formula; symmetry; system; functional; substitution energy [eV]
orthorhombic Ga2NiBa; Cmcm; silver atom occupying a nickel lattice site (Ag_Ni), 1 in 8; r²SCAN; 0.50